Calculated properties

Compound & Space group & Method & L* value & a* & CIE 1976 b* coordinate & CIELAB chroma \\
\hline
AgNa$_{3}$Ge & Cmcm, No. 63 & DFT (r2SCAN) & 77 & 2 & -2 & 3 \\
InZn$_{4}$Ba$_{2}$Ge$_{3}$ & P$\bar{4}$m2, No. 115 & DFT (r2SCAN) & 76 & 1 & -5 & 5 \\